DFT results

When the reaction [C4H9S]* + MoO2Cl2 → Cl* + [C4H9S]MoO2Cl at a full inhibitor layer of butanethiol (bound by BuSH → C4H9S* + ½ H2; 6.1 per nm²) on clean copper (111) surface (in-plane cell area 1.48 nm²) is calculated with rev-vdW-DF2//r2SCAN+rVV10 (remark: not checked against measurements; a lower path may exist; from a constrained structure, not a true saddle), the transition-state level, with the zero of energy at the separated reactants is 1.79 eV and the activation energy Ea referenced to the adsorbed state is 2.30 eV.

When NHN* dissociation to N2* + H* at the (211) surface of iridium is calculated with optB88-vdW//rev-vdW-DF2 (remark: not checked against measurements), the reaction energy E_rxn, non-interacting separate adsorbates is -0.96 eV.

When the As_Si defect 4.2 Å beneath the Si-terminated MnP-type RhSi(011) surface (shortest axis b, longest axis c) is calculated with RPBE on rescaled rev-vdW-DF2 geometries (remark: the same calculation in rev-vdW-DF2 missed its lab check on pure metals), the energy change on replacing one silicon atom with arsenic drawn from gaseous AsH3 less 3/2 H2, the removed atom going to solid silicon is 0.40 eV.

When an S atom (bonded to 2 H, and to Hf of the surface; donating an H bond to O) of intact adsorbed H2S on bare monoclinic HfO2(-111) (coverage 0.76 per nm²) is calculated with r2SCAN+rVV10 (remark: at best metastable, as a reacted form is lower), the length of the shortest sulfur–hydrogen bond is 1.35 Å, the largest bonded S–H distance is 1.39 Å, the adsorbate–substrate bond distance d(S–Hf) is 2.80 Å, the H···O hydrogen-bond length (as donor) is 1.79 Å and the height h above the top non-H atom of the adsorbate-free slab is 1.6 Å.

We ran rev-vdW-DF2//r2SCAN+rVV10 on the reaction N-H* + HfCl4 → N-HfCl3* + HCl at a full inhibitor layer of butylamine (bound by BuNH2 → C4H11N*; 1.7 per nm²) on amorphous Si3N4 with surface densities of 4.3 NH2 and 4.3 NH per nm² (in-plane cell area 1.16 nm²) (remark: not checked against measurements; its edge-sharing tetrahedra may be unusually reactive; one patch of a glass that a learned potential made; the slab has a lower form) and found that its reaction energy from the separated reactants to the separated products is -1.01 eV.

We ran r2SCAN+rVV10 on antipolar orthorhombic Pbca HfO2 with an aluminum cation fraction of 6.25% and a compensating oxygen-vacancy concentration of 1.56% of O sites (epitaxially strained to the (111) plane of the polar phase at 0% biaxial strain, in its own lowest-energy orientation, single Hf30Al2O63 SQS) (remark: not checked against measurements) and found that its smallest pseudocubic lattice constant is 4.983 Å, its pseudocubic lattice parameter bpc, with apc ≤ bpc ≤ cpc is 5.022 Å and its longest pseudocubic lattice parameter is 5.198 Å.

We ran RPBE on r2SCAN+rVV10 geometries on single Sb atom on free-standing ML 1H-WS2 with one empty S column (remark: not checked against measurements) and found that its energy barrier for passing through the monolayer from the landing site is 4.97 eV.

We ran rev-vdW-DF2 on the surface dissociation step SiH2F2* + * → SiHF2* + H* on Co/Si-terminated CoSi(100) (remark: this method missed its lab check; it probably has a faster way to split) and found that its barrier height from the adsorbed reactant to the transition state is 0.25 eV and its saddle-point energy with respect to the gaseous reactant is -0.96 eV.

We ran DFT-HSE06 on a Ni substitutional (Ni_C) in cubic diamond (C) (spin magnetic moments of 1 and 2 μB in charge states +1 and 0, respectively) (remark: the spin is unsure) and found that its mass-weighted structural difference ΔQ = (Σ mi ΔR_i²)^½ between charge states +1 and 0 is 0.90 amu^½ Å and its largest atomic displacement between the +1 and 0 charge states is 0.09 Å.

We ran r2SCAN-D4//PBE0-D3(BJ) on the gas-phase reaction MnCp(vtms)(CO)2 → MnCp(CO)2 + SiMe3(vinyl) (vtms: vinyltrimethylsilane) (remark: this method missed its lab check; a ground state's spin is unsure) and found that its BDE at 298 K is 147.2 kJ/mol.

When the transition state of the gas-phase ligand exchange Ga(CH3)3 + SiCl4 → Ga(CH3)2Cl + SiCl3CH3 (singlet path) is calculated with ωB97X-D3(BJ), the breaking gallium–carbon bond distance is 2.11 Å, the Mayer bond index of the breaking Ga···C bond is 0.59, the breaking silicon–chlorine bond distance is 2.13 Å, the Mayer bond index of the breaking Si···Cl bond is 0.93, the Ga-Cl distance (forming bond) is 2.43 Å and the Mayer bond order (MBO) of the Ga–Cl bond being formed is 0.37.

We ran ωB97X-D3(BJ) on gaseous BMe(NMe2)⁺ (singlet, cation of: (dimethylamido)(methyl)boron) and found that its zero point energy (ZPE) is 3.356 eV.